First-principles data

compound; symmetry; system; theory; remark; result
La on Si's site near the interface of nitrided SiO2 on the polar faces of 4H-SiC; -; 2.9 Å inside 4H-SiC at interface 1 with nitrided SiO₂ (Si face, (0001)); TASK; "one site in one model; shallow levels aren't counted"; "stable charge state at the VBM of 4H-SiC 0.00 e; equilibrium defect charge with E_F aligned to the bottom of the conduction band of 4H-SiC -1 e"
non-crystalline In–Ga–Zn oxide with [In]:[Ga]:[Zn] = 3:1:1; -; "O atom (bonded to 2 In and 1 Zn; 3.50 Å from the defect) at an O vacancy with one H 2.2 Å away (charge -1; as H on metal; the missing O was bonded to 2 In and 1 Zn; the metals nearest to the vacant site are In at 1.6 Å, Zn at 1.7 Å, In at 2.4 Å, Ga at 3.3 Å and In at 3.5 Å)"; LAK on r2SCAN geometries; "such values missed their lab check; a learned potential made the glass; it may ionize in a larger cell; metals trap two of the electrons, and in HSE06 such forms are almost never as stable as charge +1"; ¹⁷O quadrupolar coupling constant C_Q 4.23 MHz
an As dangling bond (backed by two Ga) near the interface of Al2O3 on As-terminated GaAs(001); -; 0.7 Å into the GaAs from interface 1, the upper As-terminated (001) face of GaAs against Al2O3, total charge 0, reaction: As-H → H in one of that atom's back bonds; r2SCAN meta-GGA; "one path at one site in one model; the bonds that change differ from those named; the products have a lower arrangement; only H's modes are counted, with one too many at the saddle; not checked against measurements"; "vibrational zero-point term in the forward activation barrier for ¹H -0.015 eV; zero-point correction to the forward migration or reaction barrier for ²H -0.011 eV; zero-point contribution to the barrier of the back reaction with hydrogen -0.002 eV; ZPVE correction to the reverse reaction barrier with D -0.001 eV; zero-point energy contribution to ΔE of reaction, with hydrogen -0.013 eV; reaction ZPE change, products minus reactants, with D -0.009 eV"
INT2, acid hydrolysis of the Si–N bond of silicon nitride cluster SiF₃–NHSiH₃ with H₃O⁺ in water; -; "2 further explicit waters, etchant at 1 mol/L, associative path; at this point: adduct"; ωB97M-V/SMD//B3LYP-D4; -; "Wiberg bond index of the Si–N bond to the leaving group 0.47; partial charge on the central Si from IAO population analysis 2.04 e; net atomic charge of the leaving N from IAO population analysis -0.95 e; Wiberg index of the Si–O bond just formed 0.62"
CdS; F-43m; (111) surface, 20.4 Å slab, with a stepped cut in a cell of 8.31 × 8.31 Å at 60°, on one of the slab's two faces, for the Cd atom 1.60 Å below the outermost atom; r2SCAN meta-GGA; may depend on the slab's thickness; "Bader charge 0.99 e; d_min(Cd-S) 2.574 angstrom"
substrate-free Hf₀.₅Zr₀.₅O₂ film with a thickness of 8 cation layers, cut parallel to the (101) plane of the polar Pca21 crystal; -; polar axis c, Hf and Zr in alternate planes, with 1 × (O replaced by N on the positive face and H⁺ added on the negative face) per 37 Å² cell; one-shot HSE06 on r2SCAN+rVV10 orbitals and geometries; "not checked against measurements; sensitive to the arrangement of H; the k-mesh can miss a band edge"; depth of the conduction band minimum below the vacuum level of the positive polar face 2.08 eV
am-In₂O₃; -; "O atom (bonded to 4 In; 3.29 Å from the defect) at an O vacancy with one H 2.8 Å away (charge -1; as H on metal; the missing O was bonded to 4 In; the metals nearest to the vacant site are In at 1.8 Å, In at 2.1 Å, In at 2.1 Å, In at 2.6 Å and In at 3.7 Å)"; LAK on r2SCAN geometries; "such values missed their lab check; a learned potential made the glass; it may ionize in a larger cell; metals trap two of the electrons, and in HSE06 such forms are almost never as stable as charge +1; the sign means little, as η is near 1"; ¹⁷O quadrupolar coupling constant C_Q -2.46 MHz
non-crystalline In–Ga–Zn oxide with [In]:[Ga]:[Zn] = 4:1:1; -; "O atom (bonded to 4 In; 2.89 Å from the defect) at interstitial H (charge -1; as a hydroxyl; nearest metals Ga at 2.4 Å, In at 2.7 Å, In at 2.7 Å, In at 2.9 Å and In at 3.1 Å)"; r2SCAN meta-GGA; "not checked against measurements; a learned potential made the glass; metals trap two of the electrons, and in HSE06 such forms are almost never as stable as charge +1; includes a lasting rearrangement of the glass; without the cell's charged background, about 0.2 eV higher per unit of positive charge; with the core hole its sign may differ"; "initial-state oxygen 1s core-electron binding energy minus its mean value in the film without defects 0.12 eV; defect-induced initial-state shift in the O 1s binding energy of the same atom 0.18 eV"
Nb4N3; I4/mmm; Ir migration by the vacancy mechanism, on Nb's site, paired with a vacancy of Nb, rich limits set by the pure elements or spontaneous vacancies, ignoring other compounds; r2SCAN meta-GGA; "this method missed its lab check; diffusion in real samples may be far faster"; "diffusion activation energy at the equilibrium vacancy concentration under Nb-rich conditions 4.72 eV; diffusion activation energy at the equilibrium vacancy concentration under N-rich conditions 3.09 eV"
O_i near the a-Al₂O₃/a-SiO₂ interface; -; interface 1, depth 2.7 Å into a-Al₂O₃, CN(Al) = 1 and CN(Si) = 1 for charge 0, CN(Al) = 3 for charge -2; HSE06 hybrid DFT; "one site in one model; a metastable level; the defect moves or rebonds away from this site; its depth differs with its charge; this method missed its lab check; includes rebonding"; mass-weighted displacement ΔQ between charge states 0 and -1 15.8 amu^½ Å
H/Ge(110) at a coverage of one H on every top-layer Ge atom; -; etch step (*Ge)(*GeH)2Ge(OH) + H2O(g) + H2O(g) → (*Ge)(*GeH)Ge(OH)2 + *GeH2 + H2O(g) (H2O breaking the Ge-Ge chain bond, with a second H2O as the proton's relay), in-plane cell area of 1.36 nm²; HSE06-D3(BJ)//r2SCAN+rVV10; its k-points omit Γ, so the gap may be too wide; "theoretical gap between the highest occupied and lowest unoccupied levels of the thin slab before reaction, including surface states 2.47 eV; pre-reaction highest occupied energy level of the slab with respect to vacuum -5.30 eV; E_LUMO − E_vac of the slab before reaction -2.84 eV; theoretical HOMO–LUMO gap of the thin slab at the transition state, including surface states 2.28 eV; theoretical E_g (thin slab with surface states, after the step, any gaseous product desorbed) 2.39 eV; highest occupied energy level of the slab relative to vacuum after the reaction step and removal of any gaseous product -5.21 eV"
antipolar o-ZrO₂ (Pbca) with 6.25% of cation sites occupied by Zn and 6.25% by W; -; fully relaxed Zr₂₈Zn₂W₂O₆₄ supercell, one special quasi-random structure; r2SCAN+rVV10; not checked against measurements; relative energy with respect to the ferroelectric Pca2_1 phase -6.1 meV per formula unit
amorphous In-Ga-Zn oxide (In:Ga:Zn = 3:2:1); -; "In atom (bonded to 6 O; 3.67 Å from the defect) at an O vacancy with one H 2.3 Å away (charge -1; as H on metal; the missing O was bonded to 2 In and 2 Ga; the metals nearest to the vacant site are In at 1.8 Å, Ga at 2.2 Å, In at 2.4 Å, Ga at 2.4 Å and In at 2.8 Å)"; LAK on r2SCAN geometries; "such values missed their lab check, which had only other elements; a learned potential made the glass; metals trap two of the electrons, and in HSE06 such forms are almost never as stable as charge +1"; QCC C_Q for In-115 120 MHz
the gas-phase ion-pair formation e⁻ + Nb(tBu)F4 → NbF4⁻ + tBu⁺ + e⁻; -; -; r2SCAN-D4//ωB97X-D3(BJ); not checked against measurements; thermodynamic threshold energy at 0 K 7.42 eV
N₂H₄* on C₆H₆-precovered Mo(321), 1.2 C₆H₆ nm⁻²; -; A = 1.67 nm²; RPBE//rev-vdW-DF2; "the same calculation in rev-vdW-DF2 missed its lab check on clean surfaces; the clean surface's cell may differ in width"; adsorption energy difference from the bare surface (positive if weaker) 0.18 eV
vacant O site in amorphous Sn–Zn oxide (Sn:Zn = 1:1); -; averaged over sites; r2SCAN meta-GGA; "a learned potential made the glass; not checked against measurements; the RPA puts such levels lower in energy; some of its traps are shallow in r2SCAN, and may ionise in a larger cell"; "(0/2+) transition level below the conduction band -0.18 eV; thermodynamic transition level ε(+2/0) measured downwards from the CBM, after any downhill hop in each charge state -0.41 eV; trap depth of ε(+2/0) below the CBM, no hop between the two charge states -0.03 eV"
CH₃NCHCCH₂ adsorbate on Al/Cu-terminated θ-phase CuAl₂(101); -; -; optB88-vdW//rev-vdW-DF2; the same calculation in rev-vdW-DF2 missed its lab check; formation energy relative to CH₄(g), NH₃(g) and H₂(g) 3.75 eV
HfC; Fm-3m; La on Hf's site, rich limits set by the pure elements or spontaneous vacancies, ignoring other compounds; optB86b-vdW on r2SCAN geometries; not checked against measurements; "heat of solution of bulk lanthanum at the Hf-rich limit 4.25 eV; heat of solution of bulk lanthanum at the C-rich limit 2.83 eV"
Si₂Cl₆* dissociation to 2 SiCl₃* on the Si-terminated (112) surface of tetragonal MoSi₂ with 9.7 O adatoms per nm²; -; A = 1.24 nm²; harmonic transition-state theory on RPBE//rev-vdW-DF2; "the surface itself rearranges; counts from the reactant's rearranged layer; the top may be too high, as its layer is in a higher form than the reactant's; the search may have missed a lower arrangement of the layer; may include a further rebuilding of the surface; a lower path may have been missed; only an estimate, as no saddle converged; may be too fast, as any rise to the separated fragments isn't counted"; decadic logarithm of the reactive sticking coefficient at 300 °C in the absence of blocking by the layer -32.2
a-GaZnO (Ga:Zn = 1:2); -; mean spectrum of 8 random O atoms, defect-free, melt-quenched sample 1, broadened by 1 eV, energy scale aligned to the experimental peak of ZnO; LAK with a full core hole on r2SCAN geometries; "such values missed their lab check; a learned potential made the glass"; "O K-edge absorption threshold (taken at a cross-section of 0.25 Mb) 532.38 eV; intensity-weighted mean energy of the O K-edge absorption (528–548 eV) 538.62 eV; energy of the absorption maximum in the single-peaked O K-edge spectrum 535.0 eV"
zinc-blende GaP; F-43m; N on P's site next to interstitial H, charge -1, C2v symmetry, local vibrational mode: the highest of 6, an asymmetric Ga-H-Ga stretch; RPBE at r2SCAN's lattice; the cell may be too small; harmonic vibrational frequency (64-site supercell, single k-point) 1265 cm⁻¹
gaseous CrOF4; -; name: tetrafluorooxochromium; CCSD(T)//ωB97X-D3(BJ); "not checked against measurements; a large triples correction"; "adiabatic ionization potential with rearrangement of the cation 13.56 eV; vertical electron affinity 4.97 eV; adiabatic electron affinity E_ea 5.36 eV; VDE (anion) 5.60 eV"
orthorhombic Hf0.5Zr0.5O2(100) on amorphous SiO2; -; "Hf atom (bonded to 2 F at 1.92 to 2.14 Å and 4 O at 1.95 to 2.25 Å; bonded to the added F; 0.9 Å into the orthorhombic Hf0.5Zr0.5O2 from the interface) at an O vacancy with added 2 F (charge 0; at the interface) in a stack"; PBEsol ΔSCF on HSE06 geometries; "atoms' shifts narrowly missed their lab check; one small model of the interface; the alloy is an ordered stand-in; the frozen core made Hf's shifts 21% too large in test molecules"; "E_B(Hf 4f, with defect) − E_B(Hf 4f, same atom without defect) -0.06 eV; Hf 4f core-level shift in the initial-state approximation, with respect to the same atom in the absence of the defect -0.25 eV; ΔE_B^final(Hf 4f), screening term only, vs. the same atom without the defect 0.19 eV"
the gas-phase dissociative ionization e⁻ + SbMe2(NEt2) → SbMe(NEt2)⁺ + CH3 + 2 e⁻; -; -; CCSD(T)//ωB97X-D3(BJ); not checked against measurements; thermodynamic threshold energy at 0 K 8.61 eV